Computed values

rev-vdW-DF2 run on reaction Ni(CO)* → Ni* + CO* on Al-terminated Ni2Al3(10-11) (remark: this method puts whole depositions too far uphill) finished: energy of reaction with all species adsorbed separately = 0.51 eV
LAK + Landauer transport run on Zn substituting for Al at the (211) twin boundary of θ-CuAl2, 1.36 solute atoms per nm² (remark: the same calculation in r2SCAN missed its lab check on pure metals' clean boundaries; may include another fault beside the boundary; may not be converged) finished: solute-induced increase in specific grain boundary resistance = 0.036 fΩ m², resistance-area product = 0.984 fΩ m², mean reflection coefficient for electrons = 47.8 %, conductance per area from the Landauer formula = 0.4861 ×10¹⁵ S/m²